DFT results

According to DFT (r2SCAN), SnZr3O8 [I-42m, tetragonal] has a ΔH_mix relative to SnO2 (P42/nmc) and ZrO2 (P42/nmc) of -10.96 meV per atom.